First-principles data

| Formula | Case | Functional | Remark | Shortest O–Al bond length [angstrom] | d_max(O–Al) [angstrom] | d(O–Si_ads) [angstrom] | H-bond distance as acceptor, measured to the H on the donor O [angstrom] |
|---|---|---|---|---|---|---|---|
| α-Al2O3 (0001) (hydroxylated, bridging OH: 15.3 nm⁻²) | surface O atom (bonded to 2 Al, and to Si of the adsorbate; accepting an H bond from O; 0.2 Å above the adsorbate-free surface's top heavy atom) beside the adsorbed product of the step O-H* + Si(nPr)Cl3 → O-Si(nPr)Cl2* + HCl, coverage 0.73 per nm² | r²SCAN+rVV10 | the product may have lower forms | 1.86 | 2.15 | 1.61 | 2.28 |